DFT results

* polar orthorhombic (Pca21) Hf0.5Zr0.5O2 with Si on 3.12% of the cation sites and Ce on 3.12% of the cation sites, stress-free, one quasi-random Hf15Zr15SiCeO64 cell: r2SCAN+rVV10 average QTAIM atomic charge of Si 3.27 e, average QTAIM atomic charge of Hf 2.73 e, average QTAIM atomic charge of Zr 2.69 e, average QTAIM atomic charge of Ce 2.41 e, average QTAIM atomic charge of O -1.36 e